Calculated properties

| Crystal | Space group | Method | Volume [Å³ per atom] |
|---|---|---|---|
| tetragonal BiLaOS₂ | - | DFT-r2SCAN | 23.1 |
| F₂OTi | No. 9 | r2SCAN+rVV10 | 12.7 |
| Ag₂Hf | No. 139 | DFT-PBEsol | 17.9 |
| LiOCN | R3m | DFT-r2SCAN | 10.8 |
| Li2Al7Si3As4 | I-4m2 | DFT-r2SCAN | 20.8 |
| B₃BeKN₄ | No. 5 | DFT-r2SCAN | 13.5 |
| Au₃Ba₂Cs | No. 164 | DFT-PBE | 34.4 |
| Ag₂Cl₃Na | No. 139 | DFT-r2SCAN | 21.5 |